Calculated properties

K2S2O5 [P21/m] / r²SCAN+rVV10 / theoretical bandgap energy 3.8 eV
MnB4, (010)-oriented film, approximately 11 Å thick, with Ga on the outermost B sites / DFT-HSE06 (remark: doubtful) / DOS within ~0.2 eV of EF 0.117 states/eV per atom
Ti3O4 [Fmmm] / DFT-PBEsol / atomic volume 10 A^3/atom
Tl2PbZrS4 [C2/c], neutral Tl-on-Zr antisite, 32-atom cell, from the pure elements / optB88-vdW (remark: doubtful: it includes the strain energy of another functional's geometry) / energy of formation 5.6 eV